{"formula": "tetragonal K2AgMgF6", "sg": "#123", "xc": "DFT (r2SCAN)", "shortest Mg–F bond length [Å]": 1.95, "shortest Ag–F bond length [Å]": 2.05, "shortest K–F bond length [Å]": 2.85}
{"formula": "rhombohedral MgTi3Rh4", "sg": "#166", "xc": "DFT (r2SCAN)", "shortest Ti–Rh bond length [Å]": 2.59, "shortest Mg–Rh bond length [Å]": 2.70}
{"formula": "VCr7", "sg": "I4/mmm", "xc": "DFT (r2SCAN)", "dNN(Cr–Cr) [Å]": 2.56, "shortest V–Cr bond length [Å]": 2.56}
{"formula": "triclinic PbCl6F2", "sg": "#2", "xc": "r²SCAN+rVV10", "dNN(Cl–Cl) [Å]": 2.00, "shortest Pb–F bond length [Å]": 2.25, "shortest Pb–Cl bond length [Å]": 2.36}
{"formula": "orthorhombic LaInPo2", "sg": "#38", "xc": "r²SCAN+rVV10", "shortest In–Po bond length [Å]": 2.95, "shortest La–In bond length [Å]": 3.35}
{"formula": "tetragonal CuAs2O6", "sg": "#136", "xc": "DFT (r2SCAN)", "shortest As–O bond length [Å]": 1.83, "shortest Cu–O bond length [Å]": 1.96}
{"formula": "triclinic C32H16Cl2GeN8", "sg": "#2", "xc": "r²SCAN+rVV10", "shortest C–H bond length [Å]": 1.08, "shortest C–N bond length [Å]": 1.32, "dNN(C–C) [Å]": 1.39, "shortest Ge–N bond length [Å]": 1.95, "shortest Ge–Cl bond length [Å]": 2.30}
{"formula": "triclinic Ni2RhSe2", "sg": "#2", "xc": "DFT (r2SCAN)", "shortest Ni–Se bond length [Å]": 2.29, "shortest Rh–Se bond length [Å]": 2.43}
{"formula": "MnGa2O4", "sg": "C2/m", "xc": "r²SCAN+U", "shortest Ga–O bond length [Å]": 1.90, "shortest Mn–O bond length [Å]": 2.16}
{"formula": "cubic V3AuN", "sg": "#221", "xc": "DFT (r2SCAN)", "shortest V–N bond length [Å]": 2.00, "shortest V–Au bond length [Å]": 2.82}
{"formula": "Y3RuAg", "sg": "C2/m", "xc": "DFT (r2SCAN)", "dNN(Ag–Ag) [Å]": 2.70, "shortest Y–Ru bond length [Å]": 2.77}
{"formula": "tetragonal Pd6CuSn2", "sg": "#136", "xc": "DFT (r2SCAN)", "shortest Pd–Cu bond length [Å]": 2.59, "shortest Pd–Sn bond length [Å]": 2.69}
{"formula": "triclinic C28H20Cl6FeN4", "sg": "#2", "xc": "r²SCAN+rVV10", "shortest H–C bond length [Å]": 1.08, "shortest N–C bond length [Å]": 1.32, "dNN(C–C) [Å]": 1.37, "shortest C–Cl bond length [Å]": 1.77, "shortest Fe–C bond length [Å]": 2.02}
{"formula": "orthorhombic Na2MnF4", "sg": "#55", "xc": "r²SCAN+U", "shortest Mn–F bond length [Å]": 2.08, "shortest Na–F bond length [Å]": 2.28}
{"formula": "orthorhombic Na3PaO4", "sg": "#69", "xc": "DFT (r2SCAN)", "shortest Pa–O bond length [Å]": 2.04, "shortest Na–O bond length [Å]": 2.38}
{"formula": "C16H15NO2", "sg": "P1", "xc": "r²SCAN+rVV10", "shortest H–N bond length [Å]": 1.02, "shortest C–H bond length [Å]": 1.08, "shortest C–O bond length [Å]": 1.22, "dNN(C–C) [Å]": 1.38}